Calculated properties

crystal, case, method, result
"hydroxylated α-cristobalite SiO2(101) (single silanols, 4.9 OH/nm²)", "reaction O-W(NtBu)2(NMe2)* + H → O-W(NtBu)2* + HNMe2 (ligand's removal by a hydrogen atom; following O-H* + W(NtBu)2(NMe2)2 → O-W(NtBu)2(NMe2)* + HNMe2; the grafted W is bonded to one O of the surface), lateral cell size 1.63 nm²", r2SCAN+rVV10, "post-reaction HOMO level of the slab relative to E_vac (any gaseous by-product removed) -5.45 eV; post-reaction slab LUMO (vs. vacuum, any volatile product removed) -2.90 eV; shift in the cell's dipole toward the vacuum after the step and purge of any gaseous product, referenced to the pre-step surface -0.23 e Å"
bare β-Si3N4(10-10), "etch step COF2(g) → COF (on 1 N) + F (on 1 Si) (COF2 breaking its C-F bond), 1.32 nm² cell", r2SCAN+rVV10, E_HOMO − E_vac of the slab before reaction -5.13 eV; slab LUMO energy vs. vacuum before the reaction step -3.27 eV; change in outward dipole moment per cell from the initial surface to the transition state 0.44 e Å